First-principles data

hexagonal boron nitride, (V_B–N_B) defect complex, C_2v configuration in charge state +2, lattice parameters fixed to experiment by GGA-PBEsol (remark: the defect's name may not fit its relaxed structure) → mean d(N-N) over 2 N neighbours of one of the defect's two N atoms 1.340 Å, bond length N–N, 2nd shortest at the defect 1.334 Å